Calculated properties

- Mg₂Cd₅Te₇ (R3m): DFT (r2SCAN) average electron effective mass 0.12 m0